First-principles data

marcasite-type iron diselenide was studied in HSEsol (remark: doubtful), where its theoretical direct band gap equals 2.183 eV.